DFT results

When an O atom (neighbours Zn at 1.89 Å (which has 4 O), Zn at 2.04 Å (5 O), Zn at 2.09 Å (4 O), Zn at 2.10 Å (4 O)) in a-In–Ga–Zn–O with cation ratio In:Ga:Zn = 1:1:2 (pristine structure from quench run 6, 1 eV line broadening, absolute energy scale set by the measured peak of ZnO) is calculated with r2SCAN with a full core hole (remark: not checked against measurements; a learned potential made the glass), the peak cross-section of the O K-edge absorption (the only peak) is 1.28 Mb.
When NH₂ adsorbed on the Mo(110) surface precovered with 6.2 × 10^14 I atoms/cm² (slab area 1.12 × 10⁻¹⁴ cm² per cell) is calculated with rev-vdW-DF2 (remark: this method missed its lab check on clean surfaces), the formation energy (against NH3(g) and H2(g)) is -0.85 eV and the change in adsorption energy from the clean surface (positive if weaker) is 0.39 eV.